reaction SiF₃(SiH₃) + H₂O₂ → SiF₃(OSiH₃) + H₂O in aqueous solution, undissociated molecules at 1 mol/L in pure water, no explicit solvent | r2SCAN-D4/SMD//B3LYP-D4 (remark: checked against only a few measurements) | Gibbs free energy of reaction at 25 °C -526.3 kJ mol⁻¹
solution-phase reaction HCl + Ga(OH)₂(OGa(OH)₂(H₂O))(H₂O) → GaCl(OH)₂(H₂O) + Ga(OH)₃(H₂O) (H2O solvent), undissociated molecules at 1 mol/L in pure water, no explicit solvent | LC-ωPBE-D3(BJ)/SMD//B3LYP-D4 (remark: checked against only a few measurements) | Gibbs free energy of reaction at 25 °C -22.4 kJ mol⁻¹
reaction NH₂OH + GeH₂(GeH₃)₂ → GeH(GeH₃)₂(ONH₂) + H₂ in aqueous solution, undissociated molecules at 1 mol/L in pure water, no explicit solvent | LC-ωPBE-D3(BJ)/SMD//B3LYP-D4 (remark: checked against only a few measurements) | Gibbs free energy of reaction at 25 °C 14.6 kJ mol⁻¹
reaction HF + SiHF₂(OH) → SiF₃(OH) + H₂ in aqueous solution, undissociated molecules at 1 mol/L in pure water, no explicit solvent | r2SCAN-D4/SMD//B3LYP-D4 (remark: checked against only a few measurements; the continuum hydrates HF too weakly) | Gibbs free energy of reaction at 25 °C -116.6 kJ mol⁻¹
reaction HF + B(NH₂)₂(NHB(OH)₂) → B(NH₂)₃ + BF(OH)₂ in aqueous solution, undissociated molecules at 1 mol/L in pure water, no explicit solvent | ωB97M-V/C-PCM//B3LYP-D4 (remark: ωB97M-V favors borates' fluorination far too much, to judge by measurements) | Gibbs free energy of reaction at 25 °C -51.4 kJ mol⁻¹
reaction in water with reactants Si(OH)₂(CH₃)₂ and H₃PO₄ and products Si(OH)(CH₃)₂(OP(O)(OH)₂) and H₂O, undissociated molecules at 1 mol/L in pure water, no explicit solvent | ωB97M-V/C-PCM//B3LYP-D4 (remark: checked against only a few measurements) | Gibbs free energy of reaction at 25 °C -2.9 kJ mol⁻¹
reaction H₂O + Ge(OH)(SiH₃)₃ → Ge(OH)₂(SiH₃)₂ + SiH₄ in aqueous solution, undissociated molecules at 1 mol/L in pure water, no explicit solvent | ωB97M-V/SMD//B3LYP-D4 (remark: checked against only a few measurements) | Gibbs free energy of reaction at 25 °C -26.0 kJ mol⁻¹ | electronic energy difference ΔEel (products minus reactants) -8.1 kJ mol⁻¹
reaction H₂O + Si(SiH₃)₃(OSiH₃) → Si(OH)(SiH₃)₂(OSiH₃) + SiH₄ in aqueous solution, undissociated molecules at 1 mol/L in pure water, no explicit solvent | ωB97M-V/C-PCM//B3LYP-D4 (remark: checked against only a few measurements) | Gibbs free energy of reaction at 25 °C -103.8 kJ mol⁻¹